Within r²SCAN, Co3Se4 [I41/amd] is found to have a density of states within about 0.4 eV of the Fermi level of 0.713 states/eV per atom.

Nb7Rh [R-3m] was studied in HSE06, where its density of states within about 0.4 eV of the Fermi level equals 0.710 states/eV per atom.

Within PBEsol, a Fe atom occupying a Ru lattice site (FeRu) in Cu2Co3RuTi6 [P4mm] (1 out of 4) is found to have a density of states within about 0.4 eV of the Fermi level of 1.077 states/eV per atom, a spin polarisation near the Fermi level of 0.71 % and a largest spin moment on one atom of 0.332 μB.

Within optB88-vdW, a Bi atom occupying a Ta lattice site (BiTa) in 3R-TaSe2 (25% Bi-doped) is found to have a density of states within about 0.4 eV of the Fermi level of 0.399 states/eV per atom.